Computed values

Sr3CaMg2 (P4/mmm)
functional: DFT-HSE06
near-Fermi-level density of states (DOS, window half-width ≈ 0.2 eV): 0.875 states/eV per atom

WZr$_3$ (Immm, #71)
functional: DFT-PBEsol
near-Fermi-level density of states (DOS, window half-width ≈ 0.2 eV): 1.167 states/eV per atom
mean magnitude of the group velocity on the Fermi surface: 3.683 10⁵ m/s
Drude ħω_p (rms average over x, y and z): 5.185 eV
orientation-averaged ρλ product: 8.328 10⁻¹⁶ Ω m²

CuCo$_2$Ta$_3$ (P$\bar{3}$m1, #164)
functional: WC
near-Fermi-level density of states (DOS, window half-width ≈ 0.2 eV): 0.798 states/eV per atom

TiS (P63/mmc), +1.5% shear strain between [11-20] and [1-100]
functional: DFT (LDA)
near-Fermi-level density of states (DOS, window half-width ≈ 0.2 eV): 0.550 states/eV per atom
mean magnitude of the group velocity on the Fermi surface: 2.795 10⁵ m/s
E(ε) − E(0): 0.600 meV per atom
shear stress: 1.021 GPa

InTi$_2$YC (P4/mmm, #123)
functional: DFT (LDA)
near-Fermi-level density of states (DOS, window half-width ≈ 0.2 eV): 0.809 states/eV per atom

NiVSi (Imma, #74)
functional: DFT-HSE06
near-Fermi-level density of states (DOS, window half-width ≈ 0.2 eV): 0.480 states/eV per atom
shear modulus (VRH average): 141.8 GPa
Hill Young's modulus E$_H$: 353.4 GPa
VRH Poisson's ratio: 0.246
longitudinal sound velocity v$_l$ (polycrystalline): 7.972 km/s
isotropic aggregate V$_S$: 4.627 km/s

AuVNb$_2$ (Ama2, #40)
functional: DFT-HSE06
near-Fermi-level density of states (DOS, window half-width ≈ 0.2 eV): 0.633 states/eV per atom
spin polarization around the Fermi energy: 20.75 %
maximum local spin moment: 1.721 μ_B

ZrTiPt (I4mm)
functional: DFT-PBEsol
near-Fermi-level density of states (DOS, window half-width ≈ 0.2 eV): 0.570 states/eV per atom
mean magnitude of the group velocity on the Fermi surface: 4.657 10⁵ m/s
shear modulus (VRH average): 63.44 GPa
Hill Young's modulus E$_H$: 168.2 GPa
elastic tensor component C$_{11}$: 248.3 GPa
elastic tensor component C$_{12}$: 119.4 GPa